glassy Ge29Si24Te31Se16 (at.%) by r2SCAN+rVV10 (remark: a learned potential made the glass; this method failed its lab check; its conductivities tend to be low) -> thermal conductivity at 300 K from Allen-Feldman theory 0.163 W/(m·K), α(300 K) 0.123 mm²/s
amorphous Ta68Al16Zr16 oxide by r2SCAN+rVV10 (remark: a learned potential made the glass; this method failed its lab check; its conductivities tend to be low) -> thermal conductivity at 300 K from Allen-Feldman theory 0.758 W/(m·K), α(300 K) 0.327 mm²/s